1. rhombohedral Ho(IO$_3$)$_3$ (R-3): HSE (remark: 4f levels left out) calculated E$_g$ (direct) 5.49 eV
2. tetragonal Li$_6$Cu$_4$P$_5$ (I-4): GGA-PBEsol density ρ 3.56 g cm⁻³, DOS at E$_F$ 0.48 per eV per atom
3. PtPo2 (P-3m1): isotropic Eliashberg theory in PBEsol T$_c$ (isotropic Migdal–Eliashberg) 0.1 K
4. orthorhombic RuAl$_2$ (Fddd): time-dependent LDA main peak position of the TDDFT energy-loss function 19.7 eV
5. NaCd2 (P6/mmm): r²SCAN ρ(300 K) for 8 nm × 8 nm wire from r2SCAN 19.9 μΩ-cm
6. orthorhombic SbOI (antimonyl iodide) (Pnma): r2SCAN+rVV10 formation energy per atom -0.95 eV atom⁻¹
7. rhombohedral CuInHfO$_4$ (R3m): r²SCAN magnetic moment 0.00 μ_B/atom
8. Li2HgSnSe4 (I-42m): r2SCAN+rVV10 magnetic moment 0.00 μ_B/atom
9. AgAu3O6 (I41/a): r2SCAN+rVV10 magnetic moment 0.00 μ_B/atom
10. CsClF2 (P63/mmc): HSE (remark: without LO-TO splitting) highest-frequency Γ mode without LO–TO splitting 578 1/cm
11. orthorhombic silicon diselenide (Ibam): r2SCAN+rVV10 density ρ 3.68 g cm⁻³, energy above the lowest-energy combination of other phases 15 meV/atom, cohesive energy of the solid 3.90 eV atom⁻¹; vs observed: density = 3.65 g/cm³; SiSe2 (phase not stated): cohesive energy = 3.61 eV per atom (heats of formation)
12. tetragonal NdPt$_2$B$_2$C (I4/mmm): r2SCAN+rVV10 (remark: 4f moments left out) magnetic moment 0.00 μ_B/atom
13. 1T-palladium ditelluride: r²SCAN flat-surface solar absorptance 24 %, Q$_{LSP}$ (−ε′/ε″) at 633 nm 1.12, 633 nm reflectivity 79 %, luminous transmittance in daylight (10 nm film) 22 %
14. Ac3AlS6 (Cmc21): r²SCAN hydrostatic piezoelectric coefficient d$_h$ 2.6 pC/N, minimum principal piezoelectric strain coefficient for a field along the polar axis 0.1 pC/N, largest shear piezoelectric strain constant 3.7 pC/N, max. thickness-shear k² 0.3 %
15. rhombohedral Zn$_2$TiSnO$_6$ (R3), wavelength: 800: crystal optics for second-harmonic generation (r2SCAN's bands, shifted to HSE06's gap) birefringence at 800 nm 0.050, short-wavelength phase-matching limit of the SHG output 570 nm
16. hexagonal LiZr$_5$Sb$_3$ (P6$_3$/mcm): r²SCAN mean atomic volume 21.0 Å³/atom
17. tetragonal Tl$_2$HgI$_4$ (I-4): GGA-PBE density ρ 4.73 g cm⁻³, energy above the lowest-energy combination of other phases 49 meV/atom, cohesive energy of the solid 1.82 eV atom⁻¹
18. orthorhombic Li$_4$Y$_3$Si$_4$ (Immm): r²SCAN mean atomic volume 18.3 Å³/atom
19. tetragonal KLiTe (P4/nmm): r2SCAN+rVV10 formation energy per atom -1.26 eV atom⁻¹
20. orthorhombic Cu$_3$AsS$_4$: r²SCAN density ρ 4.52 g cm⁻³, energy above the lowest-energy combination of other phases 24 meV/atom, cohesive energy of the solid 3.58 eV atom⁻¹; vs observed: density = 4.5 g/cm³ (enargite, specific gravity)
21. monoclinic Re$_3$BeAlSi$_4$ (Cm): HSE magnetic moment 0.00 μ_B/atom
22. rhombohedral PbBi$_2$Te$_2$ (R-3m): r2SCAN+rVV10 magnetic moment 0.00 μ_B/atom
23. orthorhombic LaSn (Cmcm): GGA-PBEsol room-temperature resistivity 50.9 μΩ-cm
24. Cs3BaSbTe (P3m1): r²SCAN mean atomic volume 47.9 Å³/atom